Calculated properties

Calculations on AuCoTh in P63/mmc, no. 194 with PET-OMat-S (machine-learned potential) (remark: doubtful: the cell and its end members may not have kept one structure) yield a mixing energy relative to ThAu2 and ThCo2 in the P6/mmm structure of 158.7 meV/atom.